DFT-HSE06 run on V_O near the a-Al₂O₃/a-In₃GaZn₂O₈ interface, 5.2 Å deep in the a-In₃GaZn₂O₈ layer measured from interface 2, bonded to 2 In and 2 Zn (remark: one site in one model; one charge is only metastable; the glass itself may hold the carrier; a lower structure may be missing; this method missed its lab check; includes rebonding) finished: Franck–Condon (vertical) transition level from charge +1 to +2, above Ev of a-In₃GaZn₂O₈ = 0.96 eV, E_relax after vertical transition (+1 → +2) = 1.96 eV, 1D configuration coordinate offset ΔQ, charge states +2/+1 = 13.5 amu^½ Å
DFT-HSE06 run on O interstitial near the amorphous HfO₂/amorphous In₃GaZn₂O₈ interface, 1.8 Å into the amorphous In3GaZn2O8 from interface 1, bonded to 1 Hf + 1 O at charge +2, bonded to 1 Hf + 2 Zn at charge -2 (remark: one site in one model; a metastable level; its depth differs with its charge; this method missed its lab check; includes rebonding) finished: Franck–Condon (vertical) transition level from charge -1 to -2, above Ev of a-In₃GaZn₂O₈ = 2.81 eV, E_relax after vertical transition (-1 → -2) = 1.57 eV, Franck–Condon (vertical) transition level from charge -2 to -1, above Ev of a-In₃GaZn₂O₈ = -0.04 eV, E_relax after vertical transition (-2 → -1) = 1.28 eV, 1D configuration coordinate offset ΔQ, charge states -1/-2 = 6.1 amu^½ Å